DFT results

Compound; Symmetry; Functional; Remark; Result
Fm-3m Al(110) on a R-3m RbSmO2(10-14) substrate, coincidence cell 3; -; r²SCAN+rVV10; this method failed a lab check: work of separation; work of separation 1.09 J/m²
Pmmn Ag3Sn(001) on a R-3c TeO3(10-11) substrate; -; r²SCAN+rVV10; -; "shortest distance across 1.97 Å; interface dipole -1.66 eV"
PrRu2Si2; I4/mmm; r2SCAN; -; "density 7.57 g/cm³; energy above competing phases -176 meV/atom; states at Fermi level 0.41 per eV per atom"
I4/mmm Na2HgO2(001) on a P6_3/mmc MoSe2(0001) substrate; -; r²SCAN+rVV10; -; "work of separation 0.313 J/m²; shortest distance across 3.04 Å; interface dipole -0.638 eV"
I4_1/amd BaCu2O2(100) on a P6_3/mmc MoSe2(0001) substrate; -; r²SCAN+rVV10; -; "work of separation 0.571 J/m²; shortest distance across 2.43 Å; interface dipole -0.656 eV"
P4_2/mnm IrO2(110) on a P2_13 CoSi(100) substrate; -; r²SCAN+rVV10; -; "work of separation 2.77 J/m²; shortest distance across 1.68 Å; contact potential 1.41 eV"
Cd contact to CdSe(000-1); -; r²SCAN with HSE06 band edges; "this method failed a lab check: a barrier's change between two contacts on one III–V crystal; this method failed a lab check: a barrier's change between two nitrides or other such compounds on Si or Ge"; "electron barrier 0.312 eV; hole barrier 1.10 eV"
Immm K2PtS2(011) on a P6_3mc ZnO(11-20) substrate; -; r²SCAN+rVV10; -; "work of separation 0.719 J/m²; shortest distance across 2.51 Å; interface dipole -1.96 eV"